compound, symmetry, system, theory, remark, "classical h⁺ capture barrier (CCD curve crossing, q_initial = +2) [eV]", "non-radiative hole-capture barrier by Marcus theory, starting from charge state +2 [eV]"
monoclinic HfO2, P21/c, "Tc on Hf's site, net spin 0 μB at charge +3 and 1 μB at charge +2", r2SCAN meta-GGA, "the host also self-traps holes; such barriers missed their lab check, and real ones can be far lower", 0.16, 0.16